First-principles data

PBEsol on HSE06 geometries predicts that La_Hf in ordered Hf0.5Zr0.5O2 [#7] (polar orthorhombic phase, Hf and Zr in alternate (001) planes, charge +2, spin 3/2, about C1 symmetry, nucleus: Zr with 7 O at 2.03 to 2.28 Å, 8.26 Å from the atom with the most spin) (remark: a lower, rearranged state exists; the defect's images may have set the spin's place; the isotropic part lacks core polarization) has a ⁹¹Zr anisotropic hyperfine coupling constant b (A∥ = a + 2b) of -1.94 MHz.

r²SCAN on HSE06 geometries predicts that the N_O–Mg_Zr complex in monoclinic ZrO2 (charge +2, spin 1/2, on the O site with 3 Zr at a mean 2.09 Å, about C1 symmetry, nucleus: Zr with 7 O at 2.04 to 2.47 Å, 3.54 Å from the atom with the most spin) (remark: the isotropic part lacks core polarization; in a test radical the isotropic part was over 25% off the all-electron value) has a ⁹¹Zr anisotropic hyperfine coupling constant b (A∥ = a + 2b) of -0.98 MHz.

PBEsol on HSE06 geometries gives N on O's site next to P on Si's site in ZrSiO4 [I41/amd] (charge +1, spin 1/2, about Cs symmetry, nucleus: Zr with 7 O at 2.12 to 2.42 Å and 1 N at 2.33 Å, 2.33 Å from the atom with the most spin) (remark: the isotropic part lacks core polarization) a ⁹¹Zr anisotropic hyperfine coupling constant b (A∥ = a + 2b) of 0.43 MHz.

r²SCAN on HSE06 geometries predicts that Zr on Hf's site next to interstitial O in monoclinic HfO2 [P21/c] (charge +1, spin 1/2, about C1 symmetry, nucleus: Zr with 8 O at 2.10 to 2.29 Å, part of the defect, 2.18 Å from the atom with the most spin) (remark: this charge is never the stable one; the isotropic part lacks core polarization; in a test radical the isotropic part was over 25% off the all-electron value) has a ⁹¹Zr anisotropic hyperfine coupling constant b (A∥ = a + 2b) of -0.29 MHz.